Computed values

The band of the rock of CH3 bonded to Si (mixed with the antisymmetric Si-C stretch of CH3 bonded to Si; the 2nd highest in wavenumber of 3 such; 2 modes per cell) at the reacting site before the step O-SiMe3* + HfCl4 → O-HfCl3* + SiMe3Cl (earlier: SiMe3(NMe2) binds at O-H and loses NMe2 as HNMe2) on hydroxylated α-cristobalite SiO$_{2}$(101) (single silanols, 4.9 OH/nm²) (computational cell 1.6 nm² in area) was studied in PBEsol (remark: not checked against measurements; rough, from few k-points), where its integrated IR absorption intensity per cell, summed over both in-plane polarisations equals 86 km/mol.